DFT results

| Compound | Space group | System | Theory | Result |
|---|---|---|---|---|
| SrTlO3 | Pm-3m | on the lattice of BaTlO3 | DFT (r2SCAN) | mean nearest-neighbour (NN) spacing 2.325 Å; average Sr-site bond length (12 nearest neighbors) 3.036 Å |
| CsAuS2O8 | P-1 | on the lattice of RbAuS2O8 | hybrid DFT (HSE06) | mean nearest-neighbour (NN) spacing 1.645 Å; average Cs-site bond length (12 nearest neighbors) 3.238 Å |
| HfTi3Ge4 | Pmmm | +1.12% shear strain between [100] and [010] | DFT (r2SCAN) | mean nearest-neighbour (NN) spacing 2.632 Å; shortest Ti–neighbor distance in the first coordination shell 2.598 Å; longest center-to-vertex distance in the Ti coordination polyhedron 3.072 Å |
| B2 IrAl | - | +3% uniaxial strain along [110], other dimensions held | DFT (r2SCAN) | mean nearest-neighbour (NN) spacing 2.593 Å; shortest Ir–neighbor distance in the first coordination shell 2.593 Å; longest center-to-vertex distance in the Ir coordination polyhedron 2.645 Å |
| TaNb2WS8 | Imm2 | on the lattice of TaNb2WSe8 | r2SCAN+rVV10 | mean nearest-neighbour (NN) spacing 2.483 Å; average S-site bond length (3 nearest neighbors) 2.493 Å |
| CdPb4Se3Te2 | Cm | on the lattice of CdHg4Se3Te2 | DFT (r2SCAN) | mean nearest-neighbour (NN) spacing 2.737 Å; average Pb-site bond length (4 nearest neighbors) 2.953 Å |
| CrTiNbN3 | P3m1 | +2.25% biaxial strain in the (10-10) plane, other dimensions held | DFT-PBEsol | mean nearest-neighbour (NN) spacing 2.099 Å; shortest N–neighbor distance in the first coordination shell 2.063 Å; longest center-to-vertex distance in the N coordination polyhedron 2.225 Å |
| Ti2InSi | P4/mmm | on the lattice of Ti2InGa | DFT (r2SCAN) | mean nearest-neighbour (NN) spacing 2.755 Å; average Si-site bond length (12 nearest neighbors) 2.771 Å |
| InBi (indium monobismuthide) | P42/mnm | on the lattice of InSb | DFT (r2SCAN) | mean nearest-neighbour (NN) spacing 2.821 Å; average Bi-site bond length (4 nearest neighbors) 2.846 Å |
| AuGaSe2 | C2/m | on the lattice of AuAlSe2 | DFT (r2SCAN) | mean nearest-neighbour (NN) spacing 2.435 Å; average Ga-site bond length (6 nearest neighbors) 2.559 Å |
| CaIn | Pm-3m | on the lattice of CaLi | DFT (r2SCAN) | mean nearest-neighbour (NN) spacing 3.468 Å; average In-site bond length (8 nearest neighbors) 3.468 Å |
| GeSnO2I2 | P4mm | on the lattice of GeSnO2Br2 | r2SCAN+rVV10 | mean nearest-neighbour (NN) spacing 2.452 Å; d_avg (I site to first-shell neighbours) 3.384 Å |
| Ba3GeO | Pnma | +1.2% shear strain between [001] and [100] | DFT (r2SCAN) | mean nearest-neighbour (NN) spacing 2.855 Å; shortest O–neighbor distance in the first coordination shell 2.729 Å; longest center-to-vertex distance in the O coordination polyhedron 2.759 Å |
| TiRh2Al5 | Cm | on the lattice of TiNi2Al5 | DFT (r2SCAN) | mean nearest-neighbour (NN) spacing 2.518 Å; average Rh-site bond length (11 nearest neighbors) 2.644 Å |
| SiC (carborundum) | P3m1 | +1.5% shear strain between [11-20] and [0001] | hybrid DFT (HSE06) | mean nearest-neighbour (NN) spacing 1.876 Å; shortest C–neighbor distance in the first coordination shell 1.876 Å; longest center-to-vertex distance in the C coordination polyhedron 1.889 Å |
| Mn6SiGeC2 | I-42m | +3% biaxial strain in the (001) plane, other dimensions held | DFT (r2SCAN) | mean nearest-neighbour (NN) spacing 2.107 Å; shortest Si–neighbor distance in the first coordination shell 2.464 Å; longest center-to-vertex distance in the Si coordination polyhedron 2.700 Å |
| BaCu2O2 | I41/amd | on the lattice of SrCu2O2 | hybrid DFT (HSE06) | mean nearest-neighbour (NN) spacing 1.951 Å; average Ba-site bond length (6 nearest neighbors) 2.669 Å |
| Au7Ag2In2 | C2/m | +1% uniaxial strain along [001], other dimensions held | DFT (r2SCAN) | mean nearest-neighbour (NN) spacing 2.783 Å; shortest Au–neighbor distance in the first coordination shell 2.757 Å; longest center-to-vertex distance in the Au coordination polyhedron 3.352 Å |
| Zr2W3TiC6 | P4mm | on the lattice of Ta2W3TiC6 | DFT (r2SCAN) | mean nearest-neighbour (NN) spacing 2.154 Å; average Zr-site bond length (6 nearest neighbors) 2.213 Å |
| C4Cl3CoO4Ge | R3 | on the lattice of C4Cl3CoO4Si | r2SCAN+D3(BJ) | mean nearest-neighbour (NN) spacing 1.501 Å; average Ge-site bond length (4 nearest neighbors) 2.200 Å |
| wolframite-type scandium orthotantalate | - | +2.4% uniaxial strain along [010], other dimensions held | hybrid DFT (HSE06) | mean nearest-neighbour (NN) spacing 1.960 Å; shortest Ta–neighbor distance in the first coordination shell 1.897 Å; longest center-to-vertex distance in the Ta coordination polyhedron 2.145 Å |
| Na4BaAs2 | R-3m | +3% biaxial strain in the (10-10) plane, other dimensions held | hybrid DFT (HSE06) | mean nearest-neighbour (NN) spacing 3.056 Å; shortest Ba–neighbor distance in the first coordination shell 3.566 Å; longest center-to-vertex distance in the Ba coordination polyhedron 3.740 Å |
| BaSc2SnO6 | P4/mmm | on the lattice of BaAl2SnO6 | DFT (r2SCAN) | mean nearest-neighbour (NN) spacing 2.014 Å; average Sc-site bond length (6 nearest neighbors) 1.899 Å |
| Ti2NbCo8Al | Fmmm | +2% biaxial strain in the (001) plane, other dimensions held | DFT (r2SCAN) | mean nearest-neighbour (NN) spacing 2.500 Å; shortest Nb–neighbor distance in the first coordination shell 2.467 Å; longest center-to-vertex distance in the Nb coordination polyhedron 2.782 Å |
| V4N | Pm-3m | on the lattice of Mn4N | DFT-PBEsol | mean nearest-neighbour (NN) spacing 1.997 Å; d_avg (V site to first-shell neighbours) 2.354 Å |
| CuSiS2Se | C2/m | +3.6% biaxial strain in the (001) plane, other dimensions held | r2SCAN+rVV10 | mean nearest-neighbour (NN) spacing 2.208 Å; shortest Se–neighbor distance in the first coordination shell 2.283 Å; longest center-to-vertex distance in the Se coordination polyhedron 2.452 Å |
| YPt3 | Pm-3m | on the lattice of YSn3 | DFT (r2SCAN) | mean nearest-neighbour (NN) spacing 3.322 Å; average Pt-site bond length (12 nearest neighbors) 3.322 Å |
| Ag3InP2O8 | C2/m | +3% biaxial strain in the (001) plane, other dimensions held | hybrid DFT (HSE06) | mean nearest-neighbour (NN) spacing 1.742 Å; shortest O–neighbor distance in the first coordination shell 1.523 Å; longest center-to-vertex distance in the O coordination polyhedron 1.559 Å |
| AuRhS2 | P2/c | on the lattice of AuCoS2 | DFT-PBEsol | mean nearest-neighbour (NN) spacing 2.252 Å; average Rh-site bond length (6 nearest neighbors) 2.282 Å |
| LuGaO3 | Imma | on the lattice of LaGaO3 | DFT (r2SCAN) | mean nearest-neighbour (NN) spacing 2.079 Å; average Lu-site bond length (5 nearest neighbors) 2.296 Å |
| Ca2SrAl2As4 | C2/m | +2.25% shear strain between [001] and [010] | DFT-PBEsol | mean nearest-neighbour (NN) spacing 2.650 Å; shortest As–neighbor distance in the first coordination shell 2.441 Å; longest center-to-vertex distance in the As coordination polyhedron 2.575 Å |
| Ag2SnSSe2 | Cmc21 | +3.38% shear strain between [010] and [100] | hybrid DFT (HSE06) | mean nearest-neighbour (NN) spacing 2.526 Å; shortest Ag–neighbor distance in the first coordination shell 2.603 Å; longest center-to-vertex distance in the Ag coordination polyhedron 2.718 Å |